{"formula": "Pd monomer on bare NiAl(110)", "xc": "r2SCAN+rVV10", "remark": "this method missed its lab check on metal adatoms", "ΔE_ads from the free atom (negative = exothermic) [eV]": -4.218}
{"formula": "isolated P adatom on Al(110)", "xc": "r2SCAN+rVV10", "remark": "not checked against measurements", "ΔE_ads from the free atom (negative = exothermic) [eV]": -4.615}